Calculated properties

Formula, Symmetry, Theory, Density [g/cm³], Energy above competing phases [meV/atom], Cohesive energy [eV/atom], States at Fermi level [per eV per atom]
Ce3Al2Si4, Amm2, DFT (PBE), 5.17, 0, 4.85, 1.76